First-principles data

Q: What does AM05 give for In7P2As3Sb2 in R3m (remark: doubtful: it includes the strain energy of another functional's geometry)?
A: The ΔH$_{f}$ is -0.16 eV atom⁻¹.

Q: What does PET-OMAD-S (machine-learned potential) give for Cd1 Pb2 S5 Sn2 in R$\bar{3}$m?
A: The ΔH$_{f}$ is -0.51 eV atom⁻¹.

Task: estimate the BEEF-vdW result for F5 O1 Ti2 in Imm2.
Answer: total magnetic moment per atom 0.12 Bohr magnetons per atom

Q: What does DFT-HSE06 give for H12 O9 Te1 Zn1 in R3 (at 3 GPa)?
A: The conduction-band effective mass is 1.53 m_e.

Task: estimate the DFT-HSE06 result for Ca1 I1 N1 Sr1 in P$\bar{6}$m2 (ordered P3m1 structure with 0% unlike-atom pairs).
Answer: average volume per atom 24.8 Å3/atom

Task: estimate the PBEsol+SOC result for LaCoAl4 in Cmcm.
Answer: calculated band gap 0.00 eV

Task: estimate the DFT-r2SCAN result for Al1 Co2 in P6$_{3}$/mmc (fixed Pd$_{2}$Al cell).
Answer: total magnetic moment per atom 1.15 Bohr magnetons per atom

Q: What does DFT-r2SCAN give for C1 Ge1 Si6 in Amm2 (ε_[001] = +0.75%, uniaxial)?
A: The density of states within about 0.2 eV of the Fermi energy is 0.062 states/eV per atom, the E$_{strain}$ is 0.440 meV per atom and the axial stress under uniaxial loading (tensile positive) is 1.097 GPa.

Task: estimate the PET-OMat-S+D3(BJ) (machine-learned potential) result for Ag1 F2 H1 in R$\bar{3}$m (biaxially strained by +2% in the (0001) plane, cell otherwise fixed).
Answer: E$_{strain}$ 2.641 meV per atom and average of the two in-plane principal stresses (tension taken as positive) 1.376 GPa

Task: estimate the TASK result for β-As$_{2}$Te$_{3}$ in R$\bar{3}$m.
Answer: calculated band gap 0.32 eV
As measured, As2Te3 (amorphous) has an optical gap of 0.83 eV (298 K, from (αħω)^1/2 extrapolation).

Q: What does DFT-PBEsol give for Cs2SF2Br4 in I4/mmm?
A: The conduction-band effective mass is 0.59 m_e.

Task: estimate the PET-OMat-S (machine-learned potential) result for ordered Al$_{0.25}$Ga$_{0.75}$As$_{0.25}$Sb$_{0.75}$ in P3m1.
Answer: bulk modulus K 47 GPa